First-principles data

crystal, space group, case, functional, result
Gd-Ag-Au compound GdAg9Au17, "Imm2, No. 44", -, DFT (r2SCAN), G-modulus 21 GPa; modulus of elasticity 59 GPa
mercury germanide (Hg3Ge23), "Pm-3n, No. 223", hydrogen interstitial defect, "the study of a defect (r2SCAN+rVV10, against HSE06's band edges)", ΔE_f of the defect at midgap under optimal growth conditions for its formation 1.66 eV